Simulation summary

At the r2SCAN level, vacancy-compensated Ga-doped Hf0.5Zr0.5O2 (monoclinic, P21/c) with 6.25% Ga on cation sites and 1.56% vacancies on O sites (-1% biaxial strain relative to the polar phase's (001) plane, lowest-energy orientation for this phase, one Hf15Zr15Ga2O63 SQS cell) (remark: not checked against measurements) shows a min(a_pc, b_pc, c_pc) of 4.988 Å, an intermediate pseudocubic lattice constant of 5.211 Å and a longest edge of the pseudocubic cell of 5.329 Å.
At the PBEsol level, ZrO2 + 9.38 at.% Sr (cation basis), orthorhombic Pbca, antipolar, with 4.69% of O sites empty to balance the dopant charge (zero external stress, random alloy modelled by one Zr29Sr3O61 SQS) (remark: not checked against measurements) shows a min(a_pc, b_pc, c_pc) of 5.058 Å, an intermediate pseudocubic lattice constant of 5.161 Å and a longest edge of the pseudocubic cell of 5.281 Å.
At the r²SCAN+rVV10 level, m-phase HfO2 (P21/c) with a silicon content of 6.25% of all cations (+1% biaxial strain relative to the polar phase's (111) plane, lowest-energy orientation for this phase, one Hf30Si2O64 SQS cell) (remark: not checked against measurements; the monoclinic phase is strongly distorted) shows a min(a_pc, b_pc, c_pc) of 5.034 Å, an intermediate pseudocubic lattice constant of 5.144 Å and a longest edge of the pseudocubic cell of 5.382 Å.
At the LDA level, vacancy-compensated Y-doped HfO2 (monoclinic, P21/c) with 6.25% Y on cation sites and 1.56% vacancies on O sites (+1% biaxial strain relative to the polar phase's (001) plane, lowest-energy orientation for this phase, one Hf30Y2O63 SQS cell) (remark: not checked against measurements) shows a min(a_pc, b_pc, c_pc) of 5.042 Å, an intermediate pseudocubic lattice constant of 5.190 Å and a longest edge of the pseudocubic cell of 5.246 Å.
At the r²SCAN+rVV10 level, Ge-doped monoclinic ZrO2 (space group P21/c), 12.5% of cation sites, with the dopants filling adjacent cation planes one after another normal to the b axis of the polar phase (Zr28Ge4O64 cell at its equilibrium lattice parameters) (remark: not checked against measurements; the monoclinic phase is strongly distorted) shows a min(a_pc, b_pc, c_pc) of 5.086 Å, an intermediate pseudocubic lattice constant of 5.116 Å and a longest edge of the pseudocubic cell of 5.361 Å.
At the LDA level, the nonpolar orthorhombic Pbcn polymorph of HfO2 (pinned to the (011) surface mesh of the polar phase at +2% biaxial strain, own lowest-energy film orientation) (remark: not checked against measurements) shows a min(a_pc, b_pc, c_pc) of 4.801 Å, an intermediate pseudocubic lattice constant of 5.286 Å and a longest edge of the pseudocubic cell of 5.554 Å.
According to r2SCAN, Hf0.5Zr0.5O2, antipolar o-phase (Pbca), Si on 6.25% of cation sites, 3.12% of O sites vacant and uncompensated (zero external stress, random alloy modelled by one Hf15Zr15Si2O62 SQS) (remark: not checked against measurements) has a min(a_pc, b_pc, c_pc) of 5.027 Å, an intermediate pseudocubic lattice constant of 5.082 Å and a longest edge of the pseudocubic cell of 5.228 Å.
At the PBEsol level, t-phase Hf0.5Zr0.5O2 (P42/nmc) with 9.38% Ba (cation-site basis) and 4.69% compensating O vacancies (O-site basis) (zero external stress, random alloy modelled by one Zr15Hf14Ba3O61 SQS) (remark: not checked against measurements; the tetragonal cell is distorted, and is tetragonal only on average) shows a min(a_pc, b_pc, c_pc) of 5.151 Å, an intermediate pseudocubic lattice constant of 5.153 Å and a longest edge of the pseudocubic cell of 5.155 Å.